DFT results

| Compound | System | Functional | Remark | Result |
|---|---|---|---|---|
| clean Si(100)-p(2×2) buckled-dimer surface after addition of 6.8 HBr per nm² | recoil ejection of SiHBr2 from the surface, center-of-mass impulse on SiHBr2 along the outward normal, with its Si atom 1.29 Å below the highest atom and 1 Si-Si bond to the substrate, cell area 1.18 nm², T = 0 K | r2SCAN+rVV10 on r2SCAN geometries | the same calculation in r2SCAN missed its lab check on differences between elements' cohesive energies | ΔE for removal of neutral SiHBr2 to infinity (all atoms frozen) 3.07 eV |
| cubic Y2O3 | silicon substitutional on yttrium (Si_Y), charge 0, spin 1/2, on the Y site with 6 O at a mean 2.28 Å, about C1 symmetry, nucleus: Y with 6 O at 2.22 to 2.75 Å, 3.9 Å from the atom with the most spin | hybrid DFT (HSE06) | this charge is never the stable one | spin density integrated over the atom's Voronoi cell 0.215 electrons; PAW-sphere s spin population of the atom 0.015 electrons; N_p↑ − N_p↓ in the atom's PAW sphere 0.040 electrons; atomic d spin population ρ_d (PAW sphere) 0.088 electrons; atomic f spin population ρ_f (PAW sphere) 0.003 electrons |
| 180°-twisted heterobilayer of MgCl2 atop PtS2 with the stacking sequence AbC BaC | anion positions in capital letters, lowest plane first, strained to remove the lattice mismatch | DFT-LDA | not checked against measurements | calculated E_g 1.73 eV |
| amorphous HfOF2 | reaction HfI4* → Hf vacancy + HfI4(g) at a top Hf atom (originally bonded to 6 F), 1.39 nm² slab cell | ωB97M-V//r2SCAN+rVV10 | not checked against measurements; a state may be metastable; one site of one small amorphous model | etch product desorption energy 2.29 eV |